{"compound": "Si vacancy on Ni/Si-terminated fluorite NiSi2(331)", "system": "lowest-energy termination, no surface reconstruction", "method": "RPBE + transition-state theory with r2SCAN vibrations", "remark": "the same calculation in r2SCAN missed its lab check on pure metals' adatoms; which defect holds an off-stoichiometry is unsure; this ideal face wouldn't be stable in equilibrium", "lg(δD) for surface mass transport parallel to [-110], δD in cm³/s, T = 100 °C, stoichiometric crystal": -31.5, "lg(δD) for surface mass transport parallel to [-110], δD in cm³/s, T = 300 °C, stoichiometric crystal": -23.5, "lg(δD) for surface mass transport parallel to [-110], δD in cm³/s, T = 400 °C, stoichiometric crystal": -21.4}
{"compound": "surface V_Ir on IrSi(010) (MnP prototype, Ir/Si termination)", "system": "bulk-truncated surface", "method": "r2SCAN + transition-state theory with r2SCAN vibrations", "remark": "this method missed its lab check on pure metals' adatoms; the perfect crystal would probably distort at 0 K; a lower path may exist; this ideal face wouldn't be stable in equilibrium; the crystal distorts easily, so it may depend on the cell; may not be converged with the cell's size", "lg(δD) for surface mass transport parallel to [100], δD in cm³/s, T = 100 °C, stoichiometric crystal": -35.5, "lg(δD) for surface mass transport parallel to [100], δD in cm³/s, T = 300 °C, stoichiometric crystal": -26.8, "lg(δD) for surface mass transport parallel to [100], δD in cm³/s, T = 400 °C, stoichiometric crystal": -24.3}